First-principles data

Po3Se (Im-3m, No. 229); DFT-r2SCAN (remark: doubtful); energy of mixing from Po and Se in the Pm-3m structure: 22.48 meV/atom